DFT results

hafnium zirconium oxide (HfZrO4) in Pmn21, under uniaxial strain of -3% in the [100] direction | DFT-PBEsol (remark: without LO-TO splitting) | highest zone-center phonon 693 cm-1
Ag2Cs2MgSe4Zn in C222 | PET-OMAD-S+D3(BJ) (machine-learned potential) | formation energy -0.80 eV/atom